Computed values

Task: estimate the PBEsol result for BaCaSn2O6 [Fm-3m] (remark: doubtful).
Answer: relative permittivity ε<sub>r</sub> (electronic contribution, averaged over directions) 4.523 and static refractive index n(0) averaged over directions 2.127

Q: What does PBEsol give for monoclinic CO<sub>6</sub>SiTi [P2, no. 3]?
A: The relative permittivity ε<sub>r</sub> (electronic contribution, averaged over directions) is 3.164 and the static refractive index n(0) averaged over directions is 1.779.

Experimentally, BrKO3 (R3m) has a refractive index of 1.599 (trigonal, at 589 nm, along c).
Q: What does PBEsol give for rhombohedral BrKO<sub>3</sub> [R3m, no. 160]?
A: The relative permittivity ε<sub>r</sub> (electronic contribution, averaged over directions) is 2.988, the static refractive index n(0) averaged over directions is 1.729 and the n<sub>e</sub> − n<sub>o</sub> is -0.140.

Task: estimate the PBEsol result for monoclinic Al<sub>2</sub>GaN<sub>4</sub>Sc [Pm, no. 6].
Answer: relative permittivity ε<sub>r</sub> (electronic contribution, averaged over directions) 5.577 and static refractive index n(0) averaged over directions 2.362

Q: What does PBEsol give for orthorhombic GeO<sub>8</sub>Sn<sub>3</sub> [C222, no. 21]?
A: The relative permittivity ε<sub>r</sub> (electronic contribution, averaged over directions) is 4.215 and the static refractive index n(0) averaged over directions is 2.053.

Q: What does PBE+D3(BJ) give for tetragonal Bi<sub>4</sub>Br<sub>3</sub>ClO<sub>4</sub> [I4mm, no. 107]?
A: The relative permittivity ε<sub>r</sub> (electronic contribution, averaged over directions) is 6.580, the static refractive index n(0) averaged over directions is 2.565 and the n<sub>e</sub> − n<sub>o</sub> is -0.357.

Task: estimate the PBE result for trigonal BaCaH<sub>18</sub>Re<sub>2</sub> [P-3m1, no. 164].
Answer: relative permittivity ε<sub>r</sub> (electronic contribution, averaged over directions) 4.036

Q: What does PBEsol give for Na3LiH4 [Pm-3m]?
A: The relative permittivity ε<sub>r</sub> (electronic contribution, averaged over directions) is 3.411, the static refractive index n(0) averaged over directions is 1.847 and the n<sub>e</sub> − n<sub>o</sub> is 0.000.